Computed values

[GW (G0W0 from PBE)] antifluorite lithium selenide, uniaxial strain ∥ [111]: +2%: calculated direct gap Eg,dir = 4.985 eV